{"compound": "180° domain wall on the (10-10) plane in wurtzite Ga0.870Sc0.130N", "system": "the zigzag inversion boundary IDB*, one random arrangement of 216 sites", "method": "LDA on r2SCAN+rVV10 geometries", "remark": "not checked against measurements", "domain wall energy [mJ/m²]": 275, "mean energy barrier for one-step propagation of a planar domain wall [mJ/m²]": 504}
{"compound": "AlH3Cl(a) → AlH2Cl(a) + H(a) on the Ru(0001) facet", "method": "harmonic transition-state theory on RPBE//rev-vdW-DF2", "log₁₀ of the forward rate constant k_f (s⁻¹) at 200 °C": 13.0, "log₁₀ of the forward rate constant k_f (s⁻¹) at 300 °C": 13.1, "log₁₀ of the forward rate constant k_f (s⁻¹) at 400 °C": 13.1, "log10(k_rev/s⁻¹) at 300 °C, per site at unit coverages": 13.1}
{"compound": "rhombohedral LaAlO3", "system": "interstitial boron (B_i), in the lowest form on its migration path", "method": "r2SCAN", "remark": "rough, as the host's stress is far from linear; a rival form or path lies close; depends on the cell's size; not checked against measurements", "Ω_rel for q = +3 with E_F at the valence-band maximum [Å³]": 16.0, "relaxation volume for q = +3, E_F at the CBM [Å³]": 13.2}
{"compound": "alpha-quartz SiO2", "system": "arsenic–boron defect pair (As_Si–B_Si), charge -1, spin 1/2, about C1 symmetry, nucleus: As with 4 O at 1.75 to 1.89 Å, part of the defect and with the most spin", "method": "PBEsol on HSE06 geometries", "remark": "this charge is never the stable one; the isotropic part lacks core polarization; in a test radical the isotropic part was over 25% off the all-electron value", "A_iso(⁷⁵As) [MHz]": 3497, "b(⁷⁵As) (anisotropic hf term, A∥ = a + 2b) [MHz]": 62.6}
{"compound": "monoclinic HfO2", "system": "oxygen–oxygen defect pair (O_i–O_i), charge +2, C1 symmetry, atom: the defect's O with the shorter distance to its nearest O, with 2 O and 2 Hf as neighbours", "method": "r2SCAN", "Einstein frequency along the stiffest axis (all other atoms fixed) [cm^-1]": 624, "middle principal Einstein frequency of the atom with the rest of the lattice held fixed [cm^-1]": 505, "Einstein-oscillator wavenumber ν̃_E for one atom vibrating along its axis of smallest force constant in an otherwise rigid lattice [cm^-1]": 361}
{"compound": "the gas-phase reaction Hf(MeCp)2(CH3)2 + Si(OH)2(OSiH3)2 → Hf(OSi(OH)(OSiH3)2)(MeCp)(CH3)2 + MeCpH", "system": "second reactant: a molecular model of a geminal silanol; surface modeled: silica; MeCpH: 1-methylcyclopentadiene", "method": "ωB97M-V//ωB97X-D3(BJ)", "Eckart tunnelling correction κ for the highest-energy TS at 100 °C": 2.7, "Eckart tunnelling correction κ for the highest-energy TS at 200 °C": 1.8, "Eckart tunnelling correction κ for the highest-energy TS at 300 °C": 1.5, "Eckart tunnelling correction κ for the highest-energy TS at 400 °C": 1.3}
{"compound": "O at the Σ3 (112)[1-10] symmetric tilt grain boundary in fcc Rh", "system": "interstitial, 5.65 solute atoms per nm²", "method": "PBEsol + Landauer transport", "remark": "the same calculation in r2SCAN missed its lab check on pure metals' clean boundaries; the solute changed the boundary's structure; the functionals differ widely on the added resistance; may not be converged", "impurity-induced excess boundary resistance (resistance × area) [fΩ m²]": 0.048, "RA product [fΩ m²]": 0.434, "average reflection probability R [%]": 49.9, "area-normalized Landauer conductance [×10¹⁵ S/m²]": 1.151}
{"compound": "a-InGaZnO4 model prepared by cooling at 3 K/ps", "system": "O atom (bonded to 2 Ga and 1 Zn; 2.29 Å from the defect) at interstitial H (charge -1; as a hydroxyl; nearest metals Zn at 2.5 Å, Ga at 2.7 Å, Ga at 2.8 Å, Zn at 2.8 Å and In at 2.9 Å)", "method": "r2SCAN", "remark": "such values missed their lab check; a learned potential made the glass; metals trap two of the electrons, and in HSE06 such forms are almost never as stable as charge +1", "¹⁷O NMR quadrupolar coupling parameter C_Q [MHz]": 4.87, "electric-field-gradient (EFG) asymmetry η": 0.38}
{"compound": "4H-SiC(0001), with one H on each top Si atom, after adsorbing 4.1 HCl per nm²", "system": "0.98 nm² cell", "method": "r2SCAN+rVV10", "remark": "a rebuilt layer, which a real surface needn't reach; on the hexagonally stacked one of this polytype's two terraces", "Q_Bader (mean) of added H bound to 1 Si [e]": -0.70, "mean H-Si bond length for added hydrogen bonded to 1 Si [Å]": 1.482}
{"compound": "polar orthorhombic (Pca21) ZrO2 with Ce on 6.25% of the cation sites", "system": "(111) film at +3% biaxial strain, one quasi-random Zr30Ce2O64 cell, single domain, axis 1 the long one and 3 along the polarization as counted from fluorite", "method": "LDA", "remark": "not checked against measurements", "C44 [GPa]": 70, "C55 [GPa]": 44, "C66 [GPa]": 83}
{"compound": "polar orthorhombic ZrO2 (space group 29) with cation-site Sm at 18.8% and compensating O vacancies on 4.69% of the O sublattice", "system": "stress-free, one quasi-random Zr26Sm6O61 cell", "method": "HSE06", "remark": "not checked against measurements; the polar phase is strongly distorted", "ε_∞ (mean)": 4.50}
{"compound": "Pca2_1 ZrO2 (100) slab in vacuum (6 cation layers)", "system": "polar axis c, with 2 × (O replaced by 2 F) on each face per 26 Å² cell", "method": "r2SCAN+rVV10", "remark": "not checked against measurements", "in-plane surface stress τ in the direction of the 5.06 Å cell vector (positive in tension) [N/m]": 0.42, "in-plane surface stress normal to the 5.06 Å lattice vector (positive = tensile) [N/m]": -0.45, "abs. shear surface stress (along the 5.06 Å cell axis) [N/m]": 0.77}